Calculated properties

[HSE06 on r²SCAN geometries] amorphous In-Ga-Zn oxide (In:Ga:Zn = 1:3:6), Zn atom (neighbours O at 1.85, 1.93, 1.95 and 2.00 Å; nearest metal Zn at 2.82 Å; 5.89 Å from the defect) at an O vacancy holding one H (charge 0; as H on metal; the missing O was bonded to 1 Ga and 3 Zn; nearest metals Zn at 1.5 Å, Ga at 2.0 Å, Zn at 2.5 Å, Ga at 3.1 Å and Zn at 3.1 Å) (remark: not checked against measurements; a learned potential made the glass; the isotropic part lacks core polarization; this form is never the stable one in HSE06): isotropic ⁶⁷Zn hyperfine coupling = 9.7 MHz, principal ⁶⁷Zn hyperfine value (smallest in size) = 8.9 MHz, principal ⁶⁷Zn hyperfine value (middle in size) = 9.1 MHz, principal ⁶⁷Zn hyperfine value (largest in size) = 11.2 MHz
[HSE06 on r²SCAN geometries] a-InGaZnO (In:Ga:Zn = 5:1:6), Zn atom (neighbours O at 1.92, 1.94 and 1.97 Å; H at 1.86 Å; nearest metal Zn at 2.95 Å; 1.86 Å from the defect) at an O vacancy holding one H (charge 0; as H on metal; the missing O was bonded to 2 In and 2 Zn; nearest metals In at 1.6 Å, In at 2.1 Å, Zn at 2.3 Å, Zn at 3.1 Å and Zn at 3.5 Å) (remark: not checked against measurements; a learned potential made the glass; it may ionize in a larger cell; the isotropic part lacks core polarization; this form is never the stable one in HSE06): isotropic ⁶⁷Zn hyperfine coupling = 25.0 MHz, principal ⁶⁷Zn hyperfine value (smallest in size) = 22.4 MHz, principal ⁶⁷Zn hyperfine value (middle in size) = 22.8 MHz, principal ⁶⁷Zn hyperfine value (largest in size) = 29.8 MHz
[HSE06 on r²SCAN geometries] InGaZnO4 in the amorphous phase, Zn atom (neighbours O at 1.91, 1.93 and 2.01 Å; nearest metal Zn at 2.90 Å; 2.15 Å from the defect) at an O vacancy with one H 3.5 Å away (charge 0; as H on metal; the missing O was bonded to 1 In, 1 Ga and 2 Zn; the metals nearest to the vacant site are Zn at 1.6 Å, Ga at 2.1 Å, Zn at 2.2 Å, Zn at 2.2 Å and Zn at 3.6 Å) (remark: not checked against measurements; a learned potential made the glass; the isotropic part lacks core polarization; this form is never the stable one in HSE06): isotropic ⁶⁷Zn hyperfine coupling = 17.2 MHz, principal ⁶⁷Zn hyperfine value (smallest in size) = 14.3 MHz, principal ⁶⁷Zn hyperfine value (middle in size) = 15.3 MHz, principal ⁶⁷Zn hyperfine value (largest in size) = 22.0 MHz
[LAK on r²SCAN geometries] gallium zinc oxide (amorphous, 1 Ga per 2 Zn), Zn atom (neighbours O at 1.92, 1.95, 2.04 and 2.23 Å; nearest metal Zn at 2.87 Å; 5.14 Å from the defect) at an O vacancy holding one H (charge 0; as H on metal; the missing O was bonded to 1 Ga and 3 Zn; nearest metals Ga at 1.7 Å, Zn at 2.0 Å, Zn at 2.8 Å, Zn at 3.1 Å and Ga at 3.5 Å) (remark: not checked against measurements; a learned potential made the glass; the structure isn't a minimum in HSE06; it may ionize in a larger cell; the isotropic part lacks core polarization; this form is never the stable one in HSE06): isotropic ⁶⁷Zn hyperfine coupling = 30.0 MHz, principal ⁶⁷Zn hyperfine value (smallest in size) = 27.7 MHz, principal ⁶⁷Zn hyperfine value (middle in size) = 28.4 MHz, principal ⁶⁷Zn hyperfine value (largest in size) = 33.9 MHz
[LAK on r²SCAN geometries] gallium zinc oxide (amorphous, 2 Ga per 1 Zn), Zn atom (neighbours O at 1.89, 1.93 and 1.96 Å; nearest metal Zn at 2.90 Å; 2.07 Å from the defect) at an O vacancy (charge +1; the missing O was bonded to 2 Ga and 1 Zn; nearest metals Ga at 1.7 Å, Ga at 1.7 Å, Zn at 2.1 Å, Zn at 3.6 Å and Zn at 3.8 Å) (remark: not checked against measurements; a learned potential made the glass; the isotropic part lacks core polarization; this form is never the stable one in HSE06): isotropic ⁶⁷Zn hyperfine coupling = -11.1 MHz, principal ⁶⁷Zn hyperfine value (smallest in size) = -4.6 MHz, principal ⁶⁷Zn hyperfine value (middle in size) = -13.4 MHz, principal ⁶⁷Zn hyperfine value (largest in size) = -15.4 MHz